tetragonal Cu₄PdSc₅ (P4/mmm, no. 123) by r²SCAN -> field gradient Vzz (Pd) -1.89 ×10²¹ V/m², field gradient's asymmetry (Pd) 0.00, quadrupole coupling size (Pd) 30.2 MHz, highest NQR line (Pd) 9.06 MHz
triclinic C₁₃H₁₄AgF₃N₂O₅S (P1̄, no. 2) by r2SCAN+rVV10 -> field gradient Vzz (Ag) -22.0 ×10²¹ V/m², field gradient's asymmetry (Ag) 0.38, field gradient Vzz (S) 3.21 ×10²¹ V/m², field gradient's asymmetry (S) 0.14, quadrupole coupling size (S) 5.38 MHz, highest NQR line (S) 2.70 MHz
triclinic VO(SO₄)·6H₂O (P1̄, no. 2) by r2SCAN+U+rVV10 -> field gradient Vzz (V) -1.30 ×10²¹ V/m², field gradient's asymmetry (V) 0.47, quadrupole coupling size (V) 1.64 MHz, highest NQR line (V) 0.343 MHz, field gradient Vzz (S) 0.90 ×10²¹ V/m², field gradient's asymmetry (S) 0.19
orthorhombic N₃ScZr₂ (Immm, no. 71) by r²SCAN -> field gradient Vzz (Sc) -0.30 ×10²¹ V/m², field gradient's asymmetry (Sc) 0.08, quadrupole coupling size (Sc) 1.58 MHz, highest NQR line (Sc) 0.339 MHz, field gradient Vzz (Zr) 0.54 ×10²¹ V/m², field gradient's asymmetry (Zr) 0.46
NaPbCrCl6 (P-31c) by r2SCAN+U+rVV10 -> field gradient Vzz (Na) 0.124 ×10²¹ V/m², field gradient's asymmetry (Na) 0.00, quadrupole coupling size (Na) 0.311 MHz, highest NQR line (Na) 0.156 MHz, field gradient Vzz (Pb) 11.3 ×10²¹ V/m², field gradient's asymmetry (Pb) 0.00
orthorhombic barium orthoborate (Ba₃(BO₃)₂) (Pnnm, no. 58) by r²SCAN -> field gradient Vzz (B) 2.64 ×10²¹ V/m², field gradient's asymmetry (B) 0.04, quadrupole coupling size (B) 2.59 MHz, highest NQR line (B) 1.30 MHz
Cu2Fe3Ti(PO4)6 (P1) by r2SCAN+U -> field gradient Vzz (Ti) -3.61 ×10²¹ V/m², field gradient's asymmetry (Ti) 0.53, quadrupole coupling size (Ti) 21.5 MHz, highest NQR line (Ti) 4.48 MHz
orthorhombic IrNiO₄ (Cmmm, no. 65) by r2SCAN+U -> field gradient Vzz (Ni) 0.53 ×10²¹ V/m², field gradient's asymmetry (Ni) 0.52, quadrupole coupling size (Ni) 2.09 MHz, highest NQR line (Ni) 1.09 MHz
rhombohedral AgF₆Ni (R3̄, no. 148) by r2SCAN+U -> field gradient Vzz (Ag) -1.09 ×10²¹ V/m², field gradient's asymmetry (Ag) 0.00, field gradient Vzz (Ni) -0.79 ×10²¹ V/m², field gradient's asymmetry (Ni) 0.00, quadrupole coupling size (Ni) 3.09 MHz, highest NQR line (Ni) 1.54 MHz
monoclinic ErRb₃S₆Sc₂ (C2/m, no. 12) by r2SCAN+rVV10 -> field gradient Vzz (Sc) 0.54 ×10²¹ V/m², field gradient's asymmetry (Sc) 0.09, quadrupole coupling size (Sc) 2.85 MHz, highest NQR line (Sc) 0.611 MHz
YScS2 (R-3m) by r²SCAN -> field gradient Vzz (Y) -0.49 ×10²¹ V/m², field gradient's asymmetry (Y) 0.00, field gradient Vzz (Sc) 0.07 ×10²¹ V/m², field gradient's asymmetry (Sc) 0.00, quadrupole coupling size (Sc) 0.389 MHz, highest NQR line (Sc) 0.083 MHz
trigonal Br₉Cs₃Pb₂ (P3̄m1, no. 164) by r2SCAN+rVV10 -> field gradient Vzz (Pb) -0.20 ×10²¹ V/m², field gradient's asymmetry (Pb) 0.00